At the r2SCAN level, Ba₂ZrSnO₆ (barium zirconium tin oxide) [P4/mmm, No. 123] (+0.5% uniaxial deformation along [100]) shows a mean electron effective mass of 0.33 electron masses.

According to PBE, ZnPb₂STe₂ [P3m1, No. 156] (remark: doubtful) has a mean electron effective mass of 0.22 electron masses.

At the PBEsol level, hexagonal GaP ((101̄0) biaxial strain, ε = -0.8%) shows a mean electron effective mass of 0.17 electron masses. As measured, GaP (F-43m) has an electron mass of 0.254 m_e (n-type, cyclotron mass, B along [100], pulsed-field cyclotron resonance).

According to PBEsol, Mg2ZnCdO4 [P-4m2] (+2% uniaxial strain along [110], other dimensions held) has a mean electron effective mass of 0.23 electron masses.